Simulation summary

At the DFT-r2SCAN level, rhombohedral YAlO3 (#148) shows a ρ_calc of 4.834 g/cc, a mean distance to the closest neighbouring atom of 1.965 Å, a cell parameter a of 5.205 Å, a lattice constant c of 14.40 Å and an Y-site bond length averaged over the 6 nearest neighbours of 2.284 Å. Experimentally, YAlO3 (perovskite, Pnma) has a density of 5.35 g/cm³ (from unit-cell volume).

At the DFT-PBEsol level, Pt7Ni2 (P-31m) (+1.6% biaxial strain in the (11-20) plane) shows a volume of 14.4 Å^3/atom.